Simulation summary

1. orthorhombic HfGe in Cmcm: r²SCAN r2SCAN square-wire resistivity ρ (w = 8 nm, T = 300 K) 42.1 uOhm cm
2. orthorhombic AlGaCuRh in Cmme: r²SCAN atomic volume 13.2 A^3/atom
3. rhombohedral KCsCl2F4 in R-3m: HSE06 theoretical band gap 5.43 eV
4. hexagonal Ni2AsPo2 in P63/mmc: r2SCAN+rVV10, from the optical spectrum ω_p,intra 5.03 eV
5. Li3Cu2SbO6 in C2/c: r²SCAN heat of formation -1.57 eV atom⁻¹
6. monoclinic RhHg3Se2F5 in Cm: r2SCAN+D4 D_calc 7.13 g/cm3, energy above the lowest-energy combination of other phases 49 meV atom⁻¹
7. rhombohedral CsGeCl3: HSE06 theoretical band gap 3.14 eV
8. ThMn2AlSi2 in Cmmm: r²SCAN heat of formation -0.43 eV atom⁻¹